1. TaTiMg (space group P4/nmm): PET-MAD-S 1.6 (machine-learned potential) (remark: doubtful: it relaxed to a cell whose proportions differ from the given one's by over 8%) heat of formation 0.08 eV per atom
2. AlFrPo₂ (space group C2/c): DFT-PBEsol bulk modulus B 12 GPa